DFT results

crystal	system	method	remark	ΔE relative to 0.25 TiO2 (rutile) + 0.75 GeO2 (rutile) [meV per formula unit]
a (100) superlattice of rutile TiO2 and GeO2	1 and 3 cation planes in turn, stress-free	DFT (PBEsol)	not checked against measurements	3.5